Computed values

| Formula | Case | Theory | Remark | Lower-bound estimate of the decadic logarithm of the uptake-rate ratio of TiN(100) to SiO$_{2}$ at 150 °C | Upper bound on log10(r_TiN(100)/r_SiO$_{2}$) at 150 °C |
|---|---|---|---|---|---|
| bare TiN(100) surface versus an amorphous SiO$_{2}$ surface with 4.1 OH per nm² | initial uptake of (2,4-dimethylpentadienyl)(ethylcyclopentadienyl)ruthenium after the inhibitor aniline (100 Pa; a layer with a one-molecule gap in each cell wherever it stays), precursor at 10 Pa | transition-state theory on rev-vdW-DF2//r2SCAN+rVV10 (no better than guessing on published processes) | this method missed its lab check on sticking probabilities; first steps on ideal surfaces, not a film's selectivity; one patch of a glass that a learned potential made; the limits are for a further step that takes 1 s or no time; the slab has a lower form; this approach missed its lab check on selectivity; uptake on SiO2 is rough; uptake on TiN(100) is rough | -50.5 | -41.1 |